{"compound": "cubic ZrO2", "space_group": "#225", "experimental value": "ZrO2 (monoclinic, P21/c): highest zone-centre phonon = 757 cm⁻¹ (highest Raman-active mode, Raman spectroscopy)", "method": "PET-OMAD-S (machine-learned potential)", "remark": "without LO-TO splitting", "highest phonon wavenumber at q = 0 (without LO–TO splitting) [cm⁻¹]": 561}